Calculated properties

1. SrPtO3 [P63mc]: DFT (PBEsol) min. optical phonon freq. at Γ (imag. as negative) -137.8 1/cm, average ε_∞ 4.944, n_avg (long-wavelength limit, mean over directions) 2.224
2. Ca6ZrS8 (calcium zirconium sulfide) [Fm-3m]: r2SCAN meta-GGA min. optical phonon freq. at Γ (imag. as negative) 108.1 1/cm, isotropic average of the lattice thermal conductivity tensor at 300 K 6.128 W/m-K, isotopically pure lattice thermal conductivity κ_pure at 300 K, averaged over x, y and z 6.249 W/m-K
3. rhombohedral antimony [R-3m], sheared by +3.38% between the [1-100] and [0001] axes: optB88-vdW min. optical phonon freq. at Γ (imag. as negative) 100.6 1/cm
4. PdNiIn2 [Fm-3m]: HSE06 hybrid DFT min. optical phonon freq. at Γ (imag. as negative) 99.93 1/cm
5. intermetallic Zn3Pt6CoNi2 [C2/m]: r2SCAN meta-GGA min. optical phonon freq. at Γ (imag. as negative) 53.02 1/cm
6. intermetallic SrMg2Ag4 [I4/mmm]: PET-OMAD-S (machine-learned potential) min. optical phonon freq. at Γ (imag. as negative) 69.85 1/cm
7. Ge2STe [R-3m]: r2SCAN meta-GGA min. optical phonon freq. at Γ (imag. as negative) -155.2 1/cm
8. InAlP2 (indium aluminum phosphide) [P-4m2]: r2SCAN meta-GGA min. optical phonon freq. at Γ (imag. as negative) 63.81 1/cm